Q: What does DFT (r2SCAN) give for Ca2NbN3 (space group C2/c)?
A: The shortest Nb–X distance (X in the first shell) is 1.875 Å and the longest Nb–X distance (X = first-shell neighbor) is 2.016 Å.

Q: What does DFT (r2SCAN) give for Al2TaNbO8 (space group No. 8)?
A: The shortest Nb–X distance (X in the first shell) is 1.793 Å and the longest Nb–X distance (X = first-shell neighbor) is 2.309 Å.